First-principles data

| compound | case | method | remark | result |
|---|---|---|---|---|
| α-cristobalite SiO2(101) at a coverage of 4.9 NH2 nm⁻² | reaction N-H* + AlCl3 → N-AlCl2* + HCl (first ligand exchange), 1.63 nm² cell | ωB97M-V//r2SCAN+rVV10 with a CCSD(T) cluster correction | r2SCAN+rVV10 missed its lab check on barriers; a higher saddle may lie on the way; the surface is metastable, as it has a lower form | energy barrier measured from the adsorbed state 1.22 eV; transition-state energy relative to the separated reactants -1.08 eV; activation energy of the reverse reaction starting from the adsorbed products 0.23 eV; Ea,overall incl. desorption (largest energy increase from any state to a later one) 1.37 eV |
| clean Si(001)-(2×1) terraces separated by rebonded SB steps | reaction NH3(g) → NH2* + H* (dissociative adsorption) at two neighbouring rebonded atoms at a step's foot (bare Si and bare Si), 4.73 nm² cell | rev-vdW-DF2//r2SCAN+rVV10 | r2SCAN+rVV10 missed its lab check on barriers; its electronic state is in doubt; other bonds change too; the steps were kept buckled, though a level form with spins is lower in some methods | energy barrier measured from the adsorbed state 0.68 eV; transition-state energy relative to the separated reactants -0.82 eV; reverse reaction barrier 1.43 eV |